Crystal  Space group  System  Functional  Result
Ga2Ni3Mn  P-3m1  -  r2SCAN  ΔHf -0.38 eV/atom
AlIrTiMg (110)  F-43m  film 17.5 angstroms in thickness  r2SCAN  surface energy 1.93 J m-2